Calculated properties

* Al2Ir (P4/mmm), neutral Ir-on-Al antisite, 24-atom cell, Ir-rich: SevenNet-0 (machine-learned potential) ΔEf -0.56 eV
* LaY (P3m1), (11-20) surface, 7.4 Å film: PBE average DOS within approximately ±0.2 eV of the Fermi level 1.865 states/eV per atom
* monoclinic ordered W0.5Mo0.5O2 (Cm), two-dimensional crystal, 3L: HSEsol calculated minimum vertical band gap 2.258 eV
* BiSbSe2Te, sheet: PBEsol a 4.127 angstrom, unit-cell parameter b 7.165 angstrom, thickness between the outermost atoms 7.216 angstrom
* half-Heusler YAuSn, (110) facet, 4.7 Å slab: PBE calculated minimum vertical band gap 0.414 eV
* hexagonal lanthanum oxide, (11-20) facet, 3.9 Å slab: r2SCAN electron affinity 1.04 eV; vs experiment: La2O3 (P-3m1): electron affinity = 1.9 eV
* rhombohedral ordered Ge0.25Si0.75 (R3m), (11-20) facet, slab thickness 7.8 Å, H-passivated: PBE calculated bandgap 1.21 eV
* GeSi5N8 (Pm), neutral N vacancy (site 8 of 8), 28-atom cell: HSE06 (remark: doubtful: the run may have ended in a false, metastable or unconverged electronic or spin state) calculated largest energy gap near the Fermi level 2.804 eV, calculated energy gap between occupied and unoccupied states 0.000 eV, total magnetic moment per cell 0.019 μ_B, maximum site-projected spin moment 0.002 μ_B
* Hf3ZrS8 (P-3m1), sheet, 1 layer: PBE+D3(BJ) ionization potential 6.35 eV
* monoclinic GaAl6 (C2/m): MACE-MPA-0 (machine-learned potential) V/N 16.6 A^3/atom
* Ga4N3Cl3 (Cm), sheet, 2 layers: PBE+D3(BJ) mean NN distance 1.971 angstrom, thickness between the outermost atoms 12.87 angstrom
* Pd4Al3Ge (R3), Sb substituting for Ge, 1 in 4: PBEsol energy of substitution 0.91 eV